Simulation summary

We ran LAK on r2SCAN geometries on Ga-doped Si3Ge (P-4m2, 3.12% of Ge sites substituted, 3.8×10²⁰ cm⁻³) (ordered alloy, neutral dopants in a periodic supercell, undoped r2SCAN lattice parameters, without SOC) (remark: not checked against measurements) and found that its valence band maximum relative to the Fermi level in the undoped crystal with the same hole density and a uniform neutralising background is 0.182 eV.
We ran TASK on r2SCAN geometries on 3C-SiC (F-43m) containing 1.5×10²¹ cm⁻³ of substitutional Ga_Si (3.12% of the Si sublattice) (neutral dopants on a regular lattice, r2SCAN cell of the dopant-free crystal, SOC off) (remark: not checked against measurements) and found that its valence band maximum relative to the Fermi level in the undoped crystal with the same hole density and a uniform neutralising background is 0.165 eV.
We ran HSE06 on r2SCAN geometries on InAs (F-43m) with Si on 3.7% of the As sites (6.6×10²⁰ cm⁻³) (periodic array of neutral dopants, at the undoped r2SCAN+rVV10 lattice, no spin-orbit coupling) (remark: not checked against measurements) and found that its E_VBM − E_F is 0.216 eV and its depth of E_F below the CB edge is 0.571 eV.
We ran r2SCAN on heavily doped Ge (Fd-3m) with Ga substituting for 0.781% of the host atoms (3.4×10²⁰ cm⁻³) (regularly spaced neutral dopants, constrained to the pristine r2SCAN cell, no SO coupling, CBM assigned to the L point) (remark: not checked against measurements) and found that its valence band maximum relative to the Fermi level in the undoped crystal with the same hole density and a uniform neutralising background is 0.214 eV.